- a (001) superlattice of anatase TiO2 and GeO2, 2 and 1 cation planes in turn, stress-free: r²SCAN+rVV10 (remark: not checked against measurements) energy relative to 0.667 anatase TiO2 + 0.333 rutile GeO2 143.4 meV per formula unit